copper(I) nitride [Pm-3m, cubic], uniaxial strain ε = +1.5% along [111] by PBEsol -> total energy per atom referenced to zero strain 0.396 meV per atom, σ_uniaxial (tensile > 0) 0.806 GPa
SC16 GaAs [Pa-3], +3% uniaxial strain along [001], other dimensions held by r²SCAN50 -> total energy per atom referenced to zero strain 9.515 meV per atom, σ_uniaxial (tensile > 0) 4.772 GPa
β-zirconium molybdate, uniaxial strain ε = -0.8% along [010] by r2SCAN -> total energy per atom referenced to zero strain 0.159 meV per atom, σ_uniaxial (tensile > 0) -0.465 GPa
Co3 Fe2 Ge1 [P-3m1, trigonal], uniaxial strain ε = -1% along [0001] by MACE-MPA-0 (machine-learned potential) -> total energy per atom referenced to zero strain 1.250 meV per atom, σ_uniaxial (tensile > 0) -3.454 GPa
AlAsSiSe [P3m1], +2% uniaxial strain along [11-20] by optB88-vdW -> total energy per atom referenced to zero strain 2.941 meV per atom, σ_uniaxial (tensile > 0) 1.889 GPa
Rh2O3(II)-type indium(III) oxide, uniaxial strain ε = +0.75% along [010] by r2SCAN -> total energy per atom referenced to zero strain 0.464 meV per atom, σ_uniaxial (tensile > 0) 1.614 GPa
In1 Pd7 [I4/mmm, tetragonal], uniaxial strain ε = +2% along [100] by GFN1-xTB (tight binding) -> total energy per atom referenced to zero strain 1.082 meV per atom, σ_uniaxial (tensile > 0) 0.915 GPa
Br6 K1 Na1 Te1 [P312, trigonal], uniaxial strain ε = +1% along [11-20] by PET-OMat-S (machine-learned potential) -> total energy per atom referenced to zero strain 0.116 meV per atom, σ_uniaxial (tensile > 0) 0.092 GPa
Mg1 Se1 Te4 Zn4 [Imm2, orthorhombic], uniaxial strain ε = +2.4% along [001] by r2SCAN -> total energy per atom referenced to zero strain 2.121 meV per atom, σ_uniaxial (tensile > 0) 1.027 GPa
Ba2 O6 Pb1 Zr1 [Fm-3m, cubic], uniaxial strain ε = -0.5% along [111] by vdW-DF-C09 -> total energy per atom referenced to zero strain 0.220 meV per atom, σ_uniaxial (tensile > 0) -0.926 GPa
cadmium cyanamide [I-42d, tetragonal], biaxially strained by -0.75% in the (100) plane by PET-OMAD-S+D3(BJ) (machine-learned potential) -> total energy per atom referenced to zero strain 0.319 meV per atom, mean biaxial stress (tension positive) -0.410 GPa
beta-silicon carbide, +1.5% biaxial (110) strain at constant perpendicular cell length by r2SCAN -> total energy per atom referenced to zero strain 8.554 meV per atom, mean biaxial stress (tension positive) 8.575 GPa